We ran transition-state theory on ωB97M-V//r2SCAN+rVV10 on the reaction O-Ni(C5H5)* + HCOOH → O-Ni(O2CH)* + CpH (co-reactant's ligand exchange; following O-H* + NiCp2 → O-Ni(C5H5)* + CpH; the grafted Ni is bonded to one O of the surface) on hydroxylated α-cristobalite SiO₂(101) with 4.9 single silanols per nm² (slab model with a 1.63 nm² lateral cell) (remark: r2SCAN+rVV10 missed its lab check on barriers; a barrierless path may exist; a higher saddle may lie on the way; a spin crossing wasn't calculated; the products lie above the transition state) and found that its log10 of the rate constant in s⁻¹ from the adsorbed state at 300 °C is 0.4 and its log10 of the rate constant in s⁻¹ from the adsorbed state at 400 °C is 2.1. When the etch step (*Ge)GeBr3 → *GeBr + GeBr2(g) (GeBr2 leaving) on Ge(111), with one H on each top Ge atom (1.25 nm² cell) is calculated with transition-state theory on rev-vdW-DF2//r2SCAN+rVV10 (remark: r2SCAN+rVV10 missed its lab check on barriers), the common logarithm of the barrier-crossing rate coefficient in s⁻¹ at 25 °C is -0.8, the common logarithm of the barrier-crossing rate coefficient in s⁻¹ at 250 °C is 5.0 and the common logarithm of the barrier-crossing rate coefficient in s⁻¹ at 600 °C is 8.1. We ran transition-state theory on RPBE//r2SCAN+rVV10 on the reaction B2H6(g) → BH3* + BH3* (dissociative adsorption; the two halves go to opposite ends of two neighbouring dimers) at whichever two nearby dimer atoms give the lowest path (bare Si and bare Si) on bare Si(001)-2×1 surface (slab model with a 2.36 nm² lateral cell) (remark: r2SCAN+rVV10 missed its lab check on barriers) and found that its lg(k/s⁻¹), intermediate → TS, at 800 °C is 10.1 and its lg(k/s⁻¹), intermediate → TS, at 1000 °C is 10.6. We ran transition-state theory on r2SCAN+rVV10 on the etch step (*N)2SiF2 + HF(g) + HF(g) → (*N)SiF3 + *NH + HF(g) (HF breaking the Si-N back bond, with a second HF as the proton's relay; once the site has reacted with 1 HF; the site also has a dative bond to *NH2) on F/NH-terminated β-Si₃N₄(0001) (6.0 F/nm², 6.0 NH/nm²) (simulation box with 1.50 nm² in-plane area) (remark: this method missed its lab check on barriers; a higher saddle may lie on the way; a lower path may exist) and found that its log10 of the rate constant in s⁻¹ for reaction from the adsorbed state at 25 °C is -11.8, its log10 of the rate constant in s⁻¹ for reaction from the adsorbed state at 250 °C is -1.7 and its log10 of the rate constant in s⁻¹ for reaction from the adsorbed state at 600 °C is 3.7. We ran transition-state theory on RPBE//r2SCAN+rVV10 on the reaction TiCl3* → TiCl2* + Cl* (further dissociation; following TiCl4 → TiCl3* + Cl*; the grafted Ti is bonded to two O of the surface) on bare monoclinic ZrO₂(1̄11) (slab model with a 1.33 nm² lateral cell) (remark: not checked against measurements) and found that its lg(k/s⁻¹) at 100 °C is 11.4, its lg(k/s⁻¹) at 200 °C is 11.6, its lg(k/s⁻¹) at 300 °C is 11.7 and its lg(k/s⁻¹) at 400 °C is 11.8. We ran transition-state theory on rev-vdW-DF2//r2SCAN+rVV10 on the reaction Cl* + H* → HCl(g) (recombinative desorption) at two top atoms that face each other across a trough (Si-Cl and Ge-H) on H-covered Si(110) surface, apart from the reacting sites (slab model with a 1.25 nm² lateral cell) (remark: r2SCAN+rVV10 missed its lab check on barriers; the products lie above the transition state) and found that its lg(k/s⁻¹) at 400 °C is -4.0, its lg(k/s⁻¹) at 600 °C is 0.2, its lg(k/s⁻¹) at 800 °C is 2.8 and its lg(k/s⁻¹) at 1000 °C is 4.6.